Computed values

Q: What does r2SCAN meta-GGA give for the Si-terminated fluorite CoSi2(111) / about 5 Å of melt-quenched TaN / Si-terminated fluorite CoSi2(111) junction (lowest-energy sample out of 3 small ones, listed bottom-up, close-packed directions aligned, the two leads aligned) (remark: a learned potential made the glass; the film has reacted with the leads)?
A: The area-normalized net Bader charge of the bottom CoSi₂ slab is 1.7 e/nm², the Bader charge transfer per unit area, TaN (positive when the TaN donates electrons) is -0.1 e/nm² and the net Bader charge per unit area of the upper CoSi₂ is -1.6 e/nm².

Q: What does r2SCAN+rVV10 give for the Si-terminated fluorite CoSi2(111) / one sheet of h-BN / Si-terminated fluorite CoSi2(111) junction (listed from the bottom up, matched at 4:9:4 surface cells, close-packed rows parallel, the two leads twinned, taking the sheet's zigzag rows) (remark: an idealized interface)?
A: The area-normalized net Bader charge of the bottom CoSi₂ slab is 0.0 e/nm², the net Bader charge per area of the h-BN is -0.1 e/nm² and the net Bader charge per unit area of the upper CoSi₂ is 0.0 e/nm².